Computed values

1. orthorhombic Ti3O3N2 (#63): r²SCAN a-axis lattice thermal conductivity at 300 K (r2SCAN, phonon BTE) 10.54 W m-1 K-1, κph(300 K) parallel to b from the Peierls–Boltzmann equation at the r²SCAN level 8.84 W m-1 K-1, lattice thermal conductivity κL in the c direction at 300 K from the phonon BTE with the r2SCAN functional 10.78 W m-1 K-1, Λ at κ_cum/κL = 0.5 (r2SCAN phonon BTE, 300 K) 55.7 nm, isotopically pure average lattice thermal conductivity at 300 K (r2SCAN, BTE) 10.08 W m-1 K-1, τ_4ph⁻¹/τ_tot⁻¹ for heat-carrying modes (r2SCAN-BTE, T = 300 K) 7.0 %
2. BHS (R3m): HSE computed minimum direct band gap 5.82 eV
3. cubic InIr2Sc (#225), spin-orbit: if heavy: the Boltzmann equation for a metal (r²SCAN, scaled by Ziman's formula, with PBEsol's spin-orbit correction) electrical resistivity due to phonon scattering at 77 K in the Ziman approximation, using r2SCAN with any correction for spin-orbit interaction 1.81 micro-ohm cm
4. rhombohedral MnMgO2 (#166): r²SCAN+U, Reuss's bound at 300 K Reuss-averaged bulk modulus at 300 K from r2SCAN with a Hubbard U correction 153.7 GPa